Simulation summary

| Crystal | System | Method | Result |
|---|---|---|---|
| the gas-phase reaction Si(nPr)(OMe)3 + NH3 → Si(nPr)(NH2)(OMe)2 + MeOH | - | PBE0-D3(BJ) | magnitude of the transition state's imaginary frequency 949 cm-1; N-H distance in the transition state (breaking bond) 1.209 Å; Si-O distance in the transition state (breaking bond) 2.116 Å; O-H distance in the transition state (forming bond) 1.257 Å; Si-N distance in the transition state (forming bond) 1.853 Å |
| gas-phase reaction MoEt6 + H2O → MoEt5(OH) + C2H6 | - | PBE0-D3(BJ) | magnitude of the transition state's imaginary frequency 1236 cm-1; O-H distance in the transition state (breaking bond) 1.208 Å; Mo-C distance in the transition state (breaking bond) 2.514 Å; C-H distance in the transition state (forming bond) 1.413 Å; Mo-O distance in the transition state (forming bond) 2.232 Å |
| the gas-phase reaction Ca(dmap)2 + H2O → Ca(OH)(dmap) + Hdmap | dmap: 1-dimethylamino-2-propoxo | PBE0-D3(BJ) | magnitude of the transition state's imaginary frequency 480 cm-1; O-H distance in the transition state (breaking bond) 1.162 Å; Ca-O distance in the transition state (breaking bond) 2.340 Å; O-H distance in the transition state (forming bond) 1.265 Å; Ca-O distance in the transition state (forming bond) 2.284 Å |
| gas-phase reaction TiCl3(NMe2) → TiHCl3 + MeN=CH2 | - | PBE0-D3(BJ) | magnitude of the transition state's imaginary frequency 278 cm-1; C-H distance in the transition state (breaking bond) 2.021 Å; Ti-N distance in the transition state (breaking bond) 2.221 Å; Ti-H distance in the transition state (forming bond) 1.708 Å |